| compound | space group | method | result |
|---|---|---|---|
| SrNi2Pt3 | P6/mmm | DFT-r2SCAN | largest sphere-integrated spin magnetisation 0.54 μ_B |
| EuCuAs | P63/mmc | DFT-r2SCAN | L* 72; color coordinate a* -4; yellowness (b*) -2; C* value in CIELAB color space 4 |